Computed values

r2SCAN+rVV10 run on clean m-HfO₂(1̄11), surface O atom (bonded to 2 Hf, and to Si of the adsorbate; 0.1 Å above the adsorbate-free surface's top heavy atom) beside reacted SiF4 (split into F3Si (on Hf and O) and F (on Hf)), coverage = 0.76/nm2 (remark: other products may be lower) finished: smallest bond length d(O–Hf) = 2.22 Å, d_max(O–Hf) = 2.25 Å, substrate–adsorbate bond distance d(O–Si) = 1.60 Å